First-principles data

With HSE06 hybrid DFT, we obtain for Na3Pm2HoSe6 (C2/m, No. 12) (remark: 4f levels left out) a calculated band gap of 2.56 eV.

With GW (G0W0@r2SCAN), we obtain for ZnGa2SiAs4 (I-42m, No. 121) a calculated band gap of 1.80 eV.

With r2SCAN meta-GGA, we obtain for Ca3P4O13 (C2/c) a mean Bader charge (Ca) of 1.69 e, a mean Bader charge (P) of 3.88 e and a mean Bader charge (O) of -1.58 e.

Calculations on Ir4ZnAl3 (R-3m, No. 166) with r2SCAN meta-GGA yield a unscreened plasma energy of free electrons of 5.74 eV, a least unscreened plasma energy over polarisations of 5.59 eV, a lowest plasmon of 20.39 eV, a sunlight absorbed by an opaque piece of 46 %, a daylight through a 10 nm film of 32 % and a width of hyperbolic range of 0.00 eV.

With r2SCAN meta-GGA, we obtain for ScZr2Ag (P4mm, No. 99) a nearest neighbours (Sc–Ag) of 2.95 Å, a nearest neighbours (Zr–Ag) of 3.04 Å and a nearest neighbours (Zr–Zr) of 3.15 Å.

Calculations on Ca2Pd2Ga3 (C2/m, No. 12) with r2SCAN meta-GGA yield a shear modulus of 33.5 GPa, a Young's modulus of 86.6 GPa, a Poisson ratio of 0.29, a density of 5.96 g/cm³, a hydrostatic bulk modulus of 64.8 GPa and a universal anisotropy index of 1.6.

Calculations on K4SiO4 (P21/c, No. 14) with r2SCAN shifted to the HSE06 gap yield a refractive index at long wavelengths of 1.58, an electronic permittivity of 2.49, a refractive index at 589 nm of 1.59, a birefringence at long wavelengths of 0.006, a birefringence at 589 nm of 0.007 and a Abbe number of 50.

Calculations on Ba5Co5O14 (C2) with r2SCAN+U yield a mean Bader basin volume (Ba) of 22.1 Å³, a mean Bader basin volume (Co) of 7.7 Å³ and a mean Bader basin volume (O) of 13.0 Å³.